Computed values

Crystal  Space group  Case  Theory  Typical Ta–Ta NN distance [angstrom]  Typical distance d(Ta–Ru) to the closest Ru atom [angstrom]  Typical Ru–Ru NN distance [angstrom]
Ru  P6₃/mmc, No. 194  Ta randomly substituted for Ru, concentration of 3.1 per 100 host sites  PBEsol  3.72  2.65  2.62